Simulation summary

rhombohedral KAg2AsCl6 (#146), same cell size and shape as KAg2SbCl6
functional: GGA-PBEsol
calculated minimum direct energy gap: 2.688 eV

orthorhombic NbW3S4Se4 (#44)
functional: OFR2
DOS within ~0.4 eV of E_F: 0.309 states/eV per atom